Calculated properties

Formula	Space group	Functional	Result
zinc blende ScN	-	r2SCAN	maximum phonon frequency at Γ (simulation cell) 611.4 1/cm
LuYAt$_{6}$	Amm2, orthorhombic	LDA (VWN)	theoretical band gap 1.50 eV